We ran PBEsol on WMoC$_{2}$(11$\bar{2}$0) surface [P$\bar{6}$m2] (t$_{film}$ = 4.3 Å) and found that its N(E) within ~0.2 eV of E$_{F}$ is 0.697 states/eV per atom.
When hexagonal close-packed Ti(0001) surface (t$_{film}$ = 13.8 Å) is calculated with PBE, the N(E) within ~0.2 eV of E$_{F}$ is 1.532 states/eV per atom.
When Fe$_{4}$Ni(110) surface [I4/m] (t$_{film}$ = 9.0 Å) is calculated with PBE, the N(E) within ~0.2 eV of E$_{F}$ is 1.131 states/eV per atom, the electron spin polarization in an energy window around E$_{F}$ is -66.93 % and the largest on-site spin moment is 2.926 Bohr magnetons.
When AgAuSn [I4mm] is calculated with revPBE, the N(E) within ~0.2 eV of E$_{F}$ is 0.296 states/eV per atom.
When face-centered cubic Ir(001) surface (t$_{film}$ = 13.4 Å) is calculated with PBEsol, the N(E) within ~0.2 eV of E$_{F}$ is 1.082 states/eV per atom.
When the (001) surface of rock-salt NbC [Fm-3m] (4.4 Å film) is calculated with r2SCAN, the N(E) within ~0.2 eV of E$_{F}$ is 0.341 states/eV per atom.
When the (101) surface of tetragonal YBa2Cu3O6 [P4/mmm] (3.7 Å film) is calculated with PW91, the N(E) within ~0.2 eV of E$_{F}$ is 1.038 states/eV per atom.
We ran rev-vdW-DF2 on an isolated sheet of Ta$_{2}$SSe$_{3}$ [Pm] (2-layer-thick film) and found that its N(E) within ~0.2 eV of E$_{F}$ is 0.712 states/eV per atom.